DFT results

1. interstitial O in amorphous InGaZnO4, at a site where it rests at charge 0 as a peroxide ion, with O bonded to Ga at 1.91 Å, In at 2.13 Å, and O bonded to In at 2.19 Å, In at 2.33 Å: DFT-r2SCAN (remark: a learned potential made the glass; not checked against measurements, and a related check on crystals missed; one site in one model; includes a lasting rearrangement of the glass) (2-/0) charge transition level above the VBM 0.62 eV
2. amorphous SiO$_{2}$ surface model (OH coverage = 4.1 nm⁻²), loss peak (mostly the O-H stretch of OH bonded to Si; the higher in wavenumber of 2 such) in the infrared difference spectrum (after less before, reacting groups only, field normal to the surface, 20 cm-1 line width) of the step O-H* + Si2Cl6 → O-Si(SiCl3)Cl2* + HCl (SiCl3 = trichlorosilyl), simulation cell of 1.5 nm²: r2SCAN+rVV10 (remark: such values missed their lab check in r2SCAN+rVV10; one small patch, and a learned potential made the glass; the product may have lower forms) harmonic frequency 3861 cm^-1
3. O(2×1)/Mo(110) with threefold-hollow adsorption at θ_O = 0.5, surface Mo atom (bonded to O and 10 Mo, and to S of the adsorbate; 1.1 Å below the adsorbate-free surface's top heavy atom) beside intact adsorbed EtSH, coverage 0.89 × 10¹⁴ cm⁻²: RPBE ΔSCF on r2SCAN+rVV10 geometries (remark: its lab check passed, but had no case like this; at best metastable, as a reacted form is lower) Mo 3d5/2 binding energy (referenced to the Fermi level, calibrated to one measured line) 228.09 eV, Mo 3d5/2 core-level shift with respect to the substrate line 0.19 eV
4. amorphous HfO$_{2}$ film surface with an areal OH density of 6.7/nm², reaction O-H* + Hf(NMe2)4 → O-Hf(NMe2)3* + HNMe2 (Hf(NMe2)4 = tetrakis(dimethylamido)hafnium) at a full inhibitor layer of hexanethiol (bound by HexSH + OH* → C6H13S* + H2O; 4.2 per nm²), less one molecule per cell,, in-plane cell area 1.19 nm², pressure of the gas 10 Pa: transition-state theory on optB88-vdW//r2SCAN+rVV10 (remark: not checked against measurements; an unconfirmed saddle; one patch of a glass that a learned potential made; with estimated vibrations) log10(k/s⁻¹) from the adsorbed state at 250 °C -1.2
5. the reaction HCOOH* → CHOH* + O* on Ru(0001) precovered with 1.3 (EtCp) per nm², 1.59 nm² cell: optB88-vdW//rev-vdW-DF2 (remark: the same calculation in rev-vdW-DF2 missed its lab check on clean surfaces' barriers; an adsorbed state may be short-lived) activation barrier for the back reaction starting from separately adsorbed products 1.16 eV
6. nickel monoaluminide (Pm-3m), pure shear stress on the (110) plane in the [1-11] direction: DFT-r2SCAN deformation energy (1.4% strain in shear) 0.4 meV atom⁻¹, deformation energy (3.5% strain in shear) 2.4 meV atom⁻¹, deformation energy (7% strain in shear) 9.1 meV atom⁻¹, deformation energy (10.5% strain in shear) 19.6 meV atom⁻¹, deformation energy (14% strain in shear) 33.2 meV atom⁻¹, deformation energy (17.5% strain in shear) 48.9 meV atom⁻¹
7. otherwise Cl-covered Si(001)-2×1, reaction H* + H* → H2(g) (recombinative desorption) at the two atoms of one dimer (Si-H and Si-H), 2.36 nm² cell: transition-state theory on r2SCAN+rVV10 (remark: this method missed its lab check on barriers) decadic logarithm of the kinetic constant for passing over the barrier, k in s⁻¹, at 400 °C -6.1, decadic logarithm of the kinetic constant for passing over the barrier, k in s⁻¹, at 600 °C -1.6, decadic logarithm of the kinetic constant for passing over the barrier, k in s⁻¹, at 800 °C 1.2, decadic logarithm of the kinetic constant for passing over the barrier, k in s⁻¹, at 1000 °C 3.2